First-principles data

HfZrN (Pmn2$_1$)
functional: PET-OMAD-S (machine-learned potential)
remark: doubtful: the cell is unstable against strain in DFT
shear modulus (Hill average): 88.73 GPa
Young's modulus (Hill average): 227.9 GPa

Hf$_5$ZrN$_6$ (P-6m2)
functional: PET-OMAD-S (machine-learned potential)
shear modulus (Hill average): 151.4 GPa
Young's modulus (Hill average): 376.2 GPa
elastic constant C11: 458.7 GPa
elastic constant C12: 156.1 GPa
elastic constant C13: 122.4 GPa
elastic constant C33: 473.9 GPa

InGaS3 (R3c)
functional: DFT (PBE)
shear modulus (Hill average): 21.68 GPa
Young's modulus (Hill average): 59.33 GPa
elastic constant C11: 123.2 GPa
elastic constant C12: 72.95 GPa
elastic constant C13: 43.72 GPa
elastic constant C33: 114.9 GPa

In3GaSb2P2 (Cmm2)
functional: r2SCAN meta-GGA
shear modulus (Hill average): 29.70 GPa
Young's modulus (Hill average): 75.77 GPa
highest zone-centre vibration of the computed cell: 297.6 cm⁻¹
energy of mixing from In3GaP4 and In3GaSb4 in the P-43m structure: 58.88 meV/atom
Poisson's ratio (Hill average): 0.276
Vickers hardness (empirical estimate): 4.484 GPa

In3GaP2As2 (Pm)
functional: DFT (PBEsol)
shear modulus (Hill average): 31.03 GPa
Young's modulus (Hill average): 79.87 GPa
energy of mixing from In2PAs and Ga2PAs in the Pmn21 structure: 21.32 meV/atom
Poisson's ratio (Hill average): 0.287
Vickers hardness (empirical estimate): 4.686 GPa
longitudinal speed of sound in a polycrystal: 4.495 km/s

ScInO$_3$ (R-3)
functional: SevenNet-l3i5 (machine-learned potential)
shear modulus (Hill average): 65.38 GPa
Young's modulus (Hill average): 172.6 GPa
elastic constant C11: 267.8 GPa
elastic constant C12: 137.7 GPa
elastic constant C13: 107.5 GPa
elastic constant C33: 215.7 GPa

Cd$_3$Al$_2$SnO$_8$ (Cm)
functional: MACE-MPA-0 (machine-learned potential)
shear modulus (Hill average): 40.66 GPa
Young's modulus (Hill average): 111.3 GPa
highest zone-centre vibration of the computed cell: 648.6 cm⁻¹
Poisson's ratio (Hill average): 0.369
longitudinal speed of sound in a polycrystal: 5.738 km/s
transverse speed of sound in a polycrystal: 2.616 km/s

ordered Hf$_{0.5}$Ti$_{0.5}$Si$_2$ (Amm2)
functional: PET-OMAD-S (machine-learned potential)
shear modulus (Hill average): 94.43 GPa
Young's modulus (Hill average): 229.0 GPa
Poisson's ratio (Hill average): 0.213
longitudinal speed of sound in a polycrystal: 6.416 km/s
transverse speed of sound in a polycrystal: 3.875 km/s
elastic Debye temperature: 518.2 K

HfTi$_2$N$_3$ (P2/m)
functional: MACE-MPA-0 (machine-learned potential)
shear modulus (Hill average): 142.8 GPa
Young's modulus (Hill average): 361.2 GPa
highest zone-centre vibration of the computed cell: 613.8 cm⁻¹
Poisson's ratio (Hill average): 0.265
longitudinal speed of sound in a polycrystal: 7.269 km/s
transverse speed of sound in a polycrystal: 4.113 km/s

ordered ZnS$_{0.4}$Se$_{0.4}$Te$_{0.2}$ (I-4m2)
functional: DFT (PBE)
shear modulus (Hill average): 27.71 GPa
Young's modulus (Hill average): 71.81 GPa
elastic constant C11: 104.0 GPa
elastic constant C12: 26.67 GPa
elastic constant C13: 46.79 GPa

SnGe$_2$Se$_2$Te (P3m1)
functional: MACE-MPA-0 (machine-learned potential)
shear modulus (Hill average): 13.30 GPa
Young's modulus (Hill average): 34.57 GPa
elastic constant C11: 68.60 GPa
elastic constant C12: 21.96 GPa
elastic constant C13: 21.93 GPa
elastic constant C33: 25.09 GPa

ordered GaSb$_{0.5}$As$_{0.25}$P$_{0.25}$ (P-42m)
functional: PET-OMat-S (machine-learned potential)
shear modulus (Hill average): 34.37 GPa
Young's modulus (Hill average): 84.74 GPa
highest zone-centre vibration of the computed cell: 296.8 cm⁻¹
energy of mixing from Ga4As3P and Ga4Sb3P in the P-43m structure: 17.32 meV/atom

ordered Sn$_{0.25}$Ge$_{0.125}$Si$_{0.625}$ (Amm2)
functional: PET-OMat-S (machine-learned potential)
shear modulus (Hill average): 41.65 GPa
Young's modulus (Hill average): 103.1 GPa
highest zone-centre vibration of the computed cell: 453.2 cm⁻¹
energy of mixing from Ge3Si5 and Sn3Si5 in the Amm2 structure: -15.59 meV/atom
Poisson's ratio (Hill average): 0.238
Vickers hardness (empirical estimate): 6.289 GPa

Al$_2$B$_2$As$_3$Sb (Cm)
functional: DFT (PBEsol)
remark: doubtful
shear modulus (Hill average): 28.95 GPa
Young's modulus (Hill average): 75.39 GPa
Poisson's ratio (Hill average): 0.302
Vickers hardness (empirical estimate): 4.371 GPa
longitudinal speed of sound in a polycrystal: 4.712 km/s
transverse speed of sound in a polycrystal: 2.509 km/s

Mg$_2$Cd$_3$ZnTe$_6$ (C222)
functional: PET-OMat-S (machine-learned potential)
shear modulus (Hill average): 13.89 GPa
Young's modulus (Hill average): 36.93 GPa
Poisson's ratio (Hill average): 0.329

AgCuBr$_2$ (R3m)
functional: PET-MAD-S 1.6 (machine-learned potential)
shear modulus (Hill average): 3.88 GPa
Young's modulus (Hill average): 11.27 GPa
elastic constant C11: 45.28 GPa
elastic constant C12: 34.00 GPa
elastic constant C13: 33.10 GPa
elastic constant C33: 66.53 GPa

La$_3$LuZr$_4$O$_{14}$ (R-3m)
functional: DFT (PBEsol)
shear modulus (Hill average): 88.31 GPa
Young's modulus (Hill average): 226.0 GPa
highest zone-centre vibration of the computed cell: 742.4 cm⁻¹

Y3TiCd5Si6 (P31m)
functional: PET-OMat-S (machine-learned potential)
shear modulus (Hill average): 36.63 GPa
Young's modulus (Hill average): 93.35 GPa
highest zone-centre vibration of the computed cell: 328.8 cm⁻¹
energy of mixing from YTi2Si2 and YCd2Si2 in the P-3m1 structure: -37.76 meV/atom

ordered Mg$_{0.5}$Zn$_{0.5}$Al$_2$O$_4$ (F-43m)
functional: rigid-ion Morse (force field)
shear modulus (Hill average): 83.64 GPa
Young's modulus (Hill average): 222.6 GPa
highest zone-centre vibration of the computed cell: 951.4 cm⁻¹
energy of mixing from MgAl2O4 and ZnAl2O4 in the Fd-3m structure: 0.031 meV/atom
Poisson's ratio (Hill average): 0.331
longitudinal speed of sound in a polycrystal: 8.946 km/s

ordered Mg$_{0.5}$Zn$_{0.5}$Se (P3m1)
functional: PET-OMat-S+D3(BJ) (machine-learned potential)
shear modulus (Hill average): 19.02 GPa
Young's modulus (Hill average): 51.18 GPa
elastic constant C11: 82.65 GPa
elastic constant C12: 44.98 GPa
elastic constant C13: 36.42 GPa
elastic constant C33: 96.28 GPa

ordered KMgSb$_{0.5}$As$_{0.5}$ (Imma)
functional: DFT (PBEsol)
shear modulus (Hill average): 16.31 GPa
Young's modulus (Hill average): 40.29 GPa
highest zone-centre vibration of the computed cell: 292.3 cm⁻¹
energy of mixing from KMgAs and KMgSb in the P4/nmm structure: 8.925 meV/atom
Poisson's ratio (Hill average): 0.235
longitudinal speed of sound in a polycrystal: 3.906 km/s

Fe$_2$CoNi (Pmmm)
functional: MACE-MPA-0 (machine-learned potential)
shear modulus (Hill average): 50.36 GPa
Young's modulus (Hill average): 135.6 GPa
Poisson's ratio (Hill average): 0.346

Be2Mg2ZnO5 (Imm2)
functional: MACE-MPA-0+D3(BJ) (machine-learned potential)
shear modulus (Hill average): 62.02 GPa
Young's modulus (Hill average): 161.8 GPa
highest zone-centre vibration of the computed cell: 831.8 cm⁻¹
energy of mixing from Be2Zn3O5 and Be2Mg3O5 in the Imm2 structure: -11.00 meV/atom
Poisson's ratio (Hill average): 0.304
longitudinal speed of sound in a polycrystal: 7.770 km/s

κ-Fe$_3$AlC
functional: r2SCAN meta-GGA
remark: doubtful
shear modulus (Hill average): 89.11 GPa
Young's modulus (Hill average): 228.4 GPa
elastic constant C11: 351.7 GPa
elastic constant C12: 85.90 GPa
elastic constant C44: 67.84 GPa
Poisson's ratio (Hill average): 0.282

ordered Cs$_{0.5}$K$_{0.5}$AsF$_6$ (P-1)
functional: DFT (PBEsol)
shear modulus (Hill average): 4.58 GPa
Young's modulus (Hill average): 11.84 GPa

SnBiSbTe$_4$ (C2/m)
functional: PET-MAD-S 1.6 (machine-learned potential)
shear modulus (Hill average): 12.28 GPa
Young's modulus (Hill average): 33.41 GPa
highest zone-centre vibration of the computed cell: 143.4 cm⁻¹
Poisson's ratio (Hill average): 0.361
longitudinal speed of sound in a polycrystal: 2.830 km/s
transverse speed of sound in a polycrystal: 1.322 km/s

ordered Mg$_{0.5}$Zn$_{0.5}$Sn$_{0.5}$Ge$_{0.5}$O$_3$ (R3)
functional: MACE-MPA-0 (machine-learned potential)
shear modulus (Hill average): 68.83 GPa
Young's modulus (Hill average): 179.8 GPa
elastic constant C11: 298.3 GPa
elastic constant C12: 130.6 GPa
elastic constant C13: 82.30 GPa
elastic constant C33: 229.1 GPa

InScGaAlO$_6$ (Cm)
functional: MACE-MPA-0 (machine-learned potential)
shear modulus (Hill average): 65.16 GPa
Young's modulus (Hill average): 169.4 GPa
highest zone-centre vibration of the computed cell: 728.9 cm⁻¹
energy of mixing from InGa2AlO6 and InSc2AlO6 in the Cm structure: -54.65 meV/atom
Poisson's ratio (Hill average): 0.300
longitudinal speed of sound in a polycrystal: 6.889 km/s

Ti2ZrRuO8 (Immm)
functional: SevenNet-0 (machine-learned potential)
shear modulus (Hill average): 70.80 GPa
Young's modulus (Hill average): 190.2 GPa
highest zone-centre vibration of the computed cell: 730.1 cm⁻¹
energy of mixing from TiRuO4 and TiZrO4 in the Cmmm structure: 9.658 meV/atom
Poisson's ratio (Hill average): 0.343
longitudinal speed of sound in a polycrystal: 7.674 km/s

CaCoNiAs$_2$ (I-4m2)
functional: PET-OMat-S (machine-learned potential)
shear modulus (Hill average): 40.91 GPa
Young's modulus (Hill average): 105.4 GPa
elastic constant C11: 172.4 GPa
elastic constant C12: 37.10 GPa
elastic constant C13: 56.53 GPa
elastic constant C33: 109.6 GPa

In4Ga2P3As3 (Cm)
functional: PET-OMat-S (machine-learned potential)
shear modulus (Hill average): 30.43 GPa
Young's modulus (Hill average): 77.23 GPa
Poisson's ratio (Hill average): 0.269
Vickers hardness (empirical estimate): 4.595 GPa
longitudinal speed of sound in a polycrystal: 4.451 km/s
transverse speed of sound in a polycrystal: 2.502 km/s

SiGe$_2$N$_4$ (P2$_1$/m)
functional: DFT (PBE)
shear modulus (Hill average): 89.92 GPa
Young's modulus (Hill average): 233.6 GPa
energy of mixing from Ge3N4 and Si3N4 in the P63/m structure: 9.066 meV/atom